First-principles data

[harmonic transition-state theory on RPBE//rev-vdW-DF2] reaction NH3* → NH2* + H* on Ru(0001) precovered with 2.0 tmm per nm², 1.02 nm² cell, tmm: trimethylenemethane: log10 of the rate constant of the forward reaction in s⁻¹ at 200 °C = 0.7, log10 of the rate constant of the forward reaction in s⁻¹ at 300 °C = 2.8, log10 of the rate constant of the forward reaction in s⁻¹ at 400 °C = 4.2, log10 of the backward rate constant in site⁻¹ s⁻¹ at 300 °C and unit coverages = 0.9
[harmonic transition-state theory on RPBE//rev-vdW-DF2] CHNH* → CH* + NH* on Mo(111): log10 of the rate constant of the forward reaction in s⁻¹ at 200 °C = 9.1, log10 of the rate constant of the forward reaction in s⁻¹ at 300 °C = 9.7, log10 of the rate constant of the forward reaction in s⁻¹ at 400 °C = 10.2, log10 of the backward rate constant in site⁻¹ s⁻¹ at 300 °C and unit coverages = 2.4
[harmonic transition-state theory on RPBE//rev-vdW-DF2] dissociation of adsorbed CO into adsorbed C and O atoms on Rh(111) with 6.0 preadsorbed CO per nm², 1.01 nm² cell: log10 of the rate constant of the forward reaction in s⁻¹ at 200 °C = -21.8, log10 of the rate constant of the forward reaction in s⁻¹ at 300 °C = -15.9, log10 of the rate constant of the forward reaction in s⁻¹ at 400 °C = -11.8, log10 of the backward rate constant in site⁻¹ s⁻¹ at 300 °C and unit coverages = -0.5, base-10 logarithm of the reaction probability per incident gas molecule at 300 °C, if not blocked by the layer = -20.3